Calculated properties

We ran r2SCAN+D3(BJ)-ATM on Cd$_\text{Ga}$ in hexagonal Au$_9$BiGa$_2$ (#191) (substituted fraction x = 1/6) (remark: doubtful) and found that its ΔE$_{sub}$ is 0.39 eV.

When Sn substituting for Al in ZnGa8Al2 (Cmmm) (1 in 6) is calculated with MACE-MPA-0 (machine-learned potential) (remark: doubtful: it relaxed to a cell whose proportions differ from the given one's by over 8%), the ΔE$_{sub}$ is 0.14 eV.